NaSbN2 (R-3m, no. 166) by PBEsol -> mass density 5.703 g/cm^3, average nearest-neighbor distance 2.250 angstrom, lattice parameter a 3.176 angstrom, lattice constant c 17.27 angstrom, mean bond length between the Sb site and its 6 nearest neighbours 2.156 angstrom
GeSi7 (Pm, no. 6) by PBE -> incompressibility 85 GPa
Sn3SiO8 (Immm), Imm2 order by PBEsol -> total energy with respect to the Immm-ordered phase 0.000 meV per atom
SrZrPt2Ga2 (Imm2, no. 44), external pressure of 0.5 GPa by PBE -> DOS near E_F (about ±0.2 eV) 0.590 states/eV per atom
K4HF3 (P4/mmm, no. 123) by SevenNet-0 (machine-learned potential) -> average volume per atom 21 Å³ per atom
Pb2HfSnO6 (P4/mmm, no. 123) by SevenNet-0 (machine-learned potential) -> formation enthalpy -2.0 eV/atom
Cd2HgS3 (P3m1) by PBEsol -> average volume per atom 25 Å³ per atom
In4PAsSb2 (P3m1, no. 156) by PET-MAD-S 1.6 (machine-learned potential) -> incompressibility 50 GPa